Computed values

| formula | symmetry | case | theory | result |
|---|---|---|---|---|
| tetragonal Zn4As2IBr | No. 82 | (100)-plane biaxial strain: -0.8% | DFT-r2SCAN | average volume per atom 26.0 Å³ per atom |
| orthorhombic Cu2SiS2Te | No. 44 | 8 GPa | DFT-HSE06 | calculated Eg (direct) 1.970 eV |
| ZrTiSe4 | P2/m | -3% uniaxial strain along [010] | HSE06+D3(BJ) | lowest q = 0 optical phonon frequency ν_opt (minus sign if imaginary) -98.59 cm-1 |
| tetragonal Ta4AlW5 | No. 123 | (001)-plane biaxial strain: +1% | DFT-HSE06 | mean density of states in a window of roughly ±0.2 eV centred on EF 0.571 states/eV per atom; strain energy 4.028 meV/atom; average in-plane normal stress (+ tensile, − compressive) 3.995 GPa |